{"formula": "Rh", "sg": "Fm-3m", "case": "randomly placed Ga atoms on Rh sites, 2.9 per 100 lattice sites", "xc": "DFT-PBEsol", "typical nearest-neighbour Ga–Ga separation [Å]": 4.16, "typical shortest Ga–Rh distance for each Ga atom [Å]": 2.65, "typical nearest-neighbour Rh–Rh separation [Å]": 2.66}